Calculated properties

At the PBEsol ΔSCF on r²SCAN+rVV10 geometries level, an N atom (bonded to 2 C, and to Hf of the surface) of intact adsorbed pyridine on hydroxylated monoclinic HfO2(-111), with 2.3 terminal OH, 2.3 bridging OH and 2.3 H2O per nm² (coverage 0.76 per nm²) (remark: its lab check passed, but had no case like this) shows a binding energy Eb of the nitrogen 1s level with respect to the vacuum level of the surface without adsorbates (calibrated to one measured line) of 404.96 eV.